Calculated properties

Q: What does r2SCAN+rVV10 give for CuLaSrTe$_2$Se (Cmcm, orthorhombic)?
A: The specific heat at constant volume at 298 K is 0.234 kJ/(kg K).

Task: estimate the r2SCAN+rVV10 and r2SCAN result for Ga$_2$SrSe$_4$ (Cccm, orthorhombic).
Answer: electron polaron coupling constant α 0.982, stabilisation energy of the electron polaron 25 meV, e⁻ polaron eff. mass 0.42 m₀ and effective longitudinal optical phonon frequency 25 meV

Q: What does r2SCAN+U give for Fe$_2$Se$_3$O$_9$ (P6$_3$/m, hexagonal) (at T = 300 K)?
A: The frequency at 50% cumulative lattice thermal conductivity for 100 nm grains is 50 cm⁻¹ and the frequency at 90% cumulative lattice thermal conductivity for 100 nm grains is 143 cm⁻¹.

Task: estimate the r2SCAN+SOC result for holes in PdSrP$_2$O$_7$ (Imma, orthorhombic) (remark: The undoped crystal's own electrons and holes change the coefficient by 10 μV/K or more up to 10¹⁹ per cm³ at 900 K, and the second set's often at heavier doping and lower temperature too. Those values hang on the gap, and on giving electrons and holes the same relaxation time. r2SCAN usually makes a gap too narrow. HSE06 gives these bands a gap of 2.55 eV).
Answer: Seebeck coefficient at 600 K and a carrier concentration of 1e+18 cm⁻³ 694 uV/K, Seebeck coefficient at 600 K and a carrier concentration of 1e+19 cm⁻³ 498 uV/K, Seebeck coefficient at 600 K and a carrier concentration of 1e+20 cm⁻³ 298 uV/K and Seebeck coefficient at 600 K and a carrier concentration of 1e+21 cm⁻³ 84 uV/K

Q: What does r2SCAN+U+rVV10 give for MnCsBr$_3$ (P6$_3$/mmc, hexagonal) (at T = 300 K)?
A: The a-axis lattice thermal conductivity of a single 100 nm grain is 0.40 W/m-K, the b-axis κ$_{ph}$ within one 100 nm crystallite is 0.40 W/m-K and the phonon thermal conductivity in the c direction inside one 100 nm grain is 1.4 W/m-K.

Task: estimate the r2SCAN result for NbLi$_4$KO$_5$ (P$\bar{1}$, triclinic) (at T = 600 K).
Answer: median MFP of heat-carrying phonons 6.0 nm, thermal-conductivity-weighted median phonon group velocity 3.1 km s⁻¹ and median phonon scattering time for heat-carrying modes 1.8 ps

Q: What does HSE06+SOC give for electrons in the conduction band of SnZnSbAs (Cc, monoclinic)?
A: The Seebeck coefficient at 900 K and a carrier concentration of 1e+18 cm⁻³ is -314 uV/K, the Seebeck coefficient at 900 K and a carrier concentration of 1e+19 cm⁻³ is -253 uV/K and the Seebeck coefficient at 900 K and a carrier concentration of 1e+20 cm⁻³ is -172 uV/K.

Q: What does r2SCAN give for hexagonal GaYO$_3$ (P6$_3$cm, hexagonal)?
A: The band center of the strongest IR absorption is 334 cm⁻¹, the I$_{IR}$ of the strongest band is 2251 km/mol, the total infrared intensity is 3685 km/mol and the maximum polar LO phonon wavenumber is 729 cm⁻¹.

Task: estimate the r2SCAN result for SmPO4 (P6422) (at 600 K).
Answer: frequency at 50% cumulative lattice thermal conductivity for 100 nm grains 60 cm⁻¹ and frequency at 90% cumulative lattice thermal conductivity for 100 nm grains 470 cm⁻¹

Q: What does r2SCAN give for Zn$_3$Mg$_2$SeS$_4$ (I$\bar{4}$m2, tetragonal) (remark: without LO-TO splitting)?
A: The highest-frequency Γ mode without LO–TO splitting is 401 cm⁻¹.

Task: estimate the r2SCAN result for Rh$_2$KAs$_2$ (I4/mmm, tetragonal).
Answer: superconducting T$_c$ for a Coulomb pseudopotential of 0.10 0.00 K and superconducting T$_c$ for a Coulomb pseudopotential of 0.16 0.00 K

Q: What does r2SCAN+U+rVV10 give for Co(HSeO$_3$)$_2$·2H$_2$O (P2$_1$/c, monoclinic) (remark: without LO-TO splitting)?
A: The highest-frequency Γ mode without LO–TO splitting is 3531 cm⁻¹.